Calculated properties

## TlNbI3Br3 (R3), start: HSE06
G₀W₀@HSE06 (with r2SCAN's spin-orbit coupling added) results
spin-orbit-corrected minimum direct gap from HSE06-based G₀W₀: 1.72 eV
difference between the lowest direct and fundamental band gaps (E_dir − Eg) from G₀W₀ on top of HSE06, including SOC: 0.00 eV

## trigonal Mg2InSbTe2 (P3m1), start: HSE06
G₀W₀@HSE06 (with r2SCAN's spin-orbit coupling added) results
spin-orbit-corrected minimum direct gap from HSE06-based G₀W₀: 1.47 eV
difference between the lowest direct and fundamental band gaps (E_dir − Eg) from G₀W₀ on top of HSE06, including SOC: 0.00 eV

## Heusler Ru2TiSn (Fm-3m), start: HSE06
G₀W₀@HSE06 (with r2SCAN's spin-orbit coupling added) results
spin-orbit-corrected minimum direct gap from HSE06-based G₀W₀: 0.58 eV
difference between the lowest direct and fundamental band gaps (E_dir − Eg) from G₀W₀ on top of HSE06, including SOC: 0.17 eV